Calculated properties

one Mg atom on free-standing monolayer 1H-NbS2 with one S vacancy in the upper face by RPBE on rev-vdW-DF2 geometries (remark: the same calculation in r2SCAN+rVV10 missed its lab check; a site away from the opening is lower) -> −ΔE_ads at the most stable site, relative to the free atom 1.81 eV, ΔE at the most stable site, relative to an adatom on the defect-free sheet 0.63 eV
monoclinic (P21/c) HfO2 with Be on 9.38% of the cation sites and compensating vacancies on 4.69% of the O sites, stress-free, one quasi-random Hf29Be3O61 cell by HSE06 on r2SCAN+rVV10 geometries (remark: not checked against measurements; the polar phase is strongly distorted; a more distorted form of the stress-free polar phase is lower) -> total energy relative to the ferroelectric orthorhombic phase (Pca21) -84.4 meV per formula unit
dissociative ionization of gaseous VOBr3 into VOBr2 + Br⁺ + 2 e⁻ by electron impact by B2GP-PLYP-D3(BJ)//ωB97X-D3(BJ) (remark: not checked against measurements) -> thermochemical onset at 0 K 15.05 eV
amorphous Ga-Zn oxide (Ga:Zn = 5:1), Ga atom (bonded to 4 O; to 5 O without the defect; 2.41 Å from the defect) at an O vacancy holding one H (charge +1; as H on metal; the missing O was bonded to 2 Ga and 2 Zn; nearest metals Ga at 1.9 Å, Zn at 2.0 Å, Zn at 2.3 Å, Ga at 2.4 Å and Ga at 3.2 Å) by LAK on r2SCAN geometries (remark: such values missed their lab check; a learned potential made the glass) -> ⁷¹Ga quadrupolar coupling constant C_Q 27.0 MHz
Sb-doped tetragonal (P42/nmc) Hf0.5Zr0.5O2 with Sb on 6.25% of cation sites and compensating vacancies on 1.56% of O sites, 0 GPa, Hf15Zr15Sb2O63 quasirandom supercell, single configuration by HSE06 (remark: not checked against measurements; the tetragonal cell is distorted, and is tetragonal only on average) -> calculated energy gap (counting any defect levels) 4.19 eV
amorphous Al2O3 with 7.2×10¹⁴ OH/cm², reaction OH* + HCOOH → O2CH* + H2O, surface cell area 1.11 nm² by rev-vdW-DF2//r2SCAN+rVV10 (remark: r2SCAN+rVV10 missed its lab check on barriers; one patch of a glass that a learned potential made; the slab has a lower form) -> E_TS relative to the separated reactants -1.00 eV, largest barrier from any local minimum along the path 0.30 eV
TiN (100), bare, bis(tert-butylimido)bis(dimethylamido)molybdenum adsorbed on a full inhibitor layer of bis(dimethylamino)dimethylsilane (bound by SiMe2(NMe2)2 → SiC4H12N* + C2H6N*; 1.1 per nm²), less one molecule per cell,, surface cell area 1.78 nm² by r2SCAN+rVV10 (remark: not checked against measurements) -> E_ads of the molecule (negative = bound) -3.60 eV
gaseous Ru(EtCp)Me(CO)2, name: dicarbonyl(ethylcyclopentadienyl)(methyl)ruthenium by binary-encounter-Bethe (BEB) theory on Hartree-Fock orbitals with an ωB97M-V threshold (remark: not checked against measurements; Hartree-Fock's electronic state may differ from DFT's) -> maximum total electron-impact ionization cross section 28.2 Å², E(σ_max) for electron-impact ionization 80 eV
amorphous SiO2 with 4.1 OH per nm², etch step (*O)3Si(OH) + HF(g) + MeOH(g) → (*O)3SiF + CH3OH(g) + H2O(g) (HF replacing OH, with MeOH as the proton's relay), at a site where one Si atom starts bonded to O at 1.59, O at 1.61, O at 1.64, O at 1.65 Å, 1.45 nm² cell by ωB97M-V//r2SCAN+rVV10 (remark: r2SCAN+rVV10 missed its lab check on barriers; a better way to the gas may need less; one patch of a glass that a learned potential made; one site of one small amorphous model; the surface is metastable, as it has a lower form) -> overall energy barrier, desorption included (largest energy rise from any state to any later state) 1.22 eV
the gas-phase dissociative electron attachment e⁻ + Ru(CO)(N2) → Ru(CO)⁻ + N2 by r2SCAN-D4//ωB97X-D3(BJ) (remark: not checked against measurements) -> thermochemical onset at 0 K -0.11 eV
amorphous gallium zinc oxide with an atomic Ga:Zn ratio of 1:1, Zn atom (bonded to 4 O; 3.38 Å from the defect) at an O vacancy (charge +2; the missing O was bonded to 2 Ga and 1 Zn; nearest metals Ga at 1.9 Å, Ga at 2.0 Å, Zn at 2.2 Å, Zn at 3.1 Å and Ga at 3.2 Å) by LAK on r2SCAN geometries (remark: such values missed their lab check; a learned potential made the glass) -> C_Q (e²qQ/h) of ⁶⁷Zn -17.9 MHz
reaction [Sc(OH)3(H2O)3](aq) ⇌ [Sc(OH)4(H2O)2]⁻(aq) + H⁺(aq) by PBE0-D3(BJ)/SMD//B3LYP-D4 with 12 explicit outer waters (remark: the same calculation in ωB97M-V/SMD missed its lab check; the method's mean absolute error on like measurements is 2.2 log units) -> acid dissociation exponent at 25 °C 9.0
clean GaN(10-10) slab, C atom (in C2H3O2; bonded to 2 O and C) of reacted acetic acid (split into C2H3O2 (on Ga) and H (on N)), adsorption density 1.01 nm⁻² by r2SCAN on r2SCAN+rVV10 geometries (remark: other products may be lower; less sure, as electrons probably drifted into a level that the hole pulls down) -> Bader charge of C with the core hole (hole charge included) 0.44 e, ΔN_Bader of the adsorbate (core-hole state minus ground state, overestimates charge transfer) 0.50
gas-phase reaction SiI → Si + I by CCSD(T)//PBE0-D3(BJ) -> enthalpy of bond dissociation at 298 K 290.4 kJ mol⁻¹
Ga2O3 in the amorphous phase, random atom, no defects introduced by HSE06 ΔSCF on r2SCAN geometries (remark: not checked against measurements; a learned potential made the glass) -> avg. ΔBE(O 1s) (32 sites, vs. mean O BE of the defect-free film) -0.02 eV, O 1s core-level binding energy shift relative to the O average in the defect-free film (minimum over 32 sites) -1.11 eV, E_b(O 1s, highest of 32 sites) − E_b(O 1s, defect-free film mean) 0.56 eV, 1σ spread of the O 1s core-level binding-energy shift over 32 sites 0.41 eV, mean O 1s core-level binding-energy shift over the 28 sites bonded to 3 Ga (relative to the O mean in the defect-free film) -0.02 eV, mean O 1s core-level binding-energy shift over the 4 sites bonded to 4 Ga (relative to the O mean in the defect-free film) -0.03 eV
amorphous phase of In-Ga-Zn-O with 5:1:6 cation stoichiometry, O atom (of a hydroxyl; neighbours Zn at 1.90 Å (which has 4 O), In at 2.34 Å (4 O); H at 0.971 Å; 0.97 Å from the defect) at interstitial H (charge -1; as a hydroxyl; nearest metals Zn at 2.3 Å, Zn at 2.4 Å, In at 2.7 Å, In at 2.7 Å and In at 3.1 Å) by r2SCAN (remark: such values missed their lab check; a learned potential made the glass; metals trap two of the electrons, and in HSE06 such forms are almost never as stable as charge +1; includes a lasting rearrangement of the glass; the sign means little, as η is near 1) -> ¹⁷O quadrupolar coupling constant C_Q 6.30 MHz, asymmetry parameter η of the electric field gradient tensor 0.98